Computed values

r2SCAN+rVV10 run on wurtzite Al₀.₆₇Sc₀.₃₃N(0001) thin-film capacitor with its top and bottom Pt(111) electrodes shorted together, 8 cation planes thick, ordered alloy with zigzag chains of the rarer cation, fcc Pt strained to fit the film, abrupt single-domain model, with 1 N removed and 1 O added for each outermost cation at its top interface, polarized toward the top interface, at the interface that the polarization points away from (remark: not checked against measurements) finished: areal density of N(film)–Pt(electrode) contacts = 10.9 per nm², minimum N(film)–Pt(electrode) interatomic distance d_min = 2.10 Å, mean interfacial bond length between film N and electrode Pt = 2.15 Å, areal density of Sc(film)–Pt(electrode) contacts = 14.5 per nm², minimum Sc(film)–Pt(electrode) interatomic distance d_min = 2.62 Å, mean interfacial bond length between film Sc and electrode Pt = 3.28 Å
r2SCAN+rVV10 run on shorted capacitor of wurtzite Al0.67Sc0.33N (0001) on Pt(111) and under Hf-ended HfN(111), 8 cation planes thick, ordered alloy with zigzag chains of the rarer cation, fcc Pt and rock-salt HfN strained to fit the film, abrupt single-domain model, polarized toward the top interface, at the interface that the polarization points away from (remark: not checked against measurements) finished: areal density of N(film)–Pt(electrode) contacts = 10.9 per nm², minimum N(film)–Pt(electrode) interatomic distance d_min = 2.10 Å, mean interfacial bond length between film N and electrode Pt = 2.14 Å, areal density of Sc(film)–Pt(electrode) contacts = 14.5 per nm², minimum Sc(film)–Pt(electrode) interatomic distance d_min = 2.64 Å, mean interfacial bond length between film Sc and electrode Pt = 3.29 Å